Simulation summary

| compound | system | functional | remark | lowest-formation-energy charge state at the VBM of orthorhombic Hf₀.₅Zr₀.₅O₂ [e] | favoured charge state with the Fermi level at the conduction band edge of orthorhombic Hf₀.₅Zr₀.₅O₂ [e] |
|---|---|---|---|---|---|
| V_O–H pair near the orthorhombic Hf₀.₅Zr₀.₅O₂(100)/amorphous SiO₂ heterointerface | distance from interface 1 into the amorphous SiO₂: 5.7 Å | HISS | one site in one model; shallow levels aren't counted; the passivant doesn't stay bonded at the defect; includes a wider rearrangement of the stack | 3 | -1 |